Calculated properties

Crystal	Symmetry	Functional	Remark	Result	experimental value
SiO2	I-43m	DFT-r2SCAN	-	highest phonon frequency 1232 cm-1; highest longitudinal phonon frequency at gamma 1230 cm-1; mean phonon frequency 566 cm-1; Debye temperature of the mean phonon frequency 1086 K; widest phonon gap 237 cm-1; zero point energy 105.3 meV/atom	SiO2 (amorphous): Debye temperature 494 K (from elastic constants, Spectrosil fused silica, sound velocities)
potassium strontium vanadate (KSrVO$_4$)	P2$_1$2$_1$2$_1$	DFT-r2SCAN	without LO-TO splitting	highest zone-center phonon frequency 907 cm-1	-